First-principles data

Crystal; System; Functional; Remark; lg of the substrate-to-substrate uptake rate ratio, Cu(111) divided by ZrO2, T = 150 °C; lg of the substrate-to-substrate uptake rate ratio, Cu(111) divided by ZrO2, T = 250 °C
pristine Cu(111) against hydroxylated m-ZrO2(-111) carrying 4.5 μ-OH per nm²; "initial uptake of tetrakis(dimethylamido)zirconium after the inhibitor bis(dimethylamino)dimethylsilane (100 Pa; a layer with a one-molecule gap in each cell wherever it stays), gas-phase precursor at a pressure of 10 Pa"; transition-state theory on optB88-vdW//r2SCAN+rVV10 (no better than guessing on published processes); "r2SCAN+rVV10 missed its lab check on sticking probabilities; first steps on ideal surfaces, not a film's selectivity; this approach missed its lab check on selectivity; uptake on Cu(111) may be too high"; 0.0; -0.1